{"compound": "Si vacancy with added 3 H near the interface of SiO2 on the polar faces of 4H-SiC", "system": "0.7 Å into the 4H-SiC from interface 1, the Si face, (0001), of 4H-SiC against SiO2", "method": "HSE06", "remark": "one site in one model; one charge is only metastable; the passivant doesn't stay bonded at the defect; the defect moves or rebonds away from this site; includes a wider rearrangement of the stack; its rebonding leaves an atom further out short of a bond; its depth differs with its charge; this method missed its lab check", "Et − Ev (+5/+4), 4H-SiC [eV]": -0.28, "Et − Ev (+4/+1), 4H-SiC [eV]": -0.11, "Et − Ev (+3/+1), 4H-SiC [eV]": -0.74}